Simulation summary

We ran r2SCAN+rVV10 on Hf8 Mn1 Te6 (space group #59) and found that its net magnetic moment μ is 0.0 μB/atom.
We ran r2SCAN+rVV10 on Cr2 Se6 Tl3 U1 (space group #12) and found that its net magnetic moment μ is 0.8 μB/atom.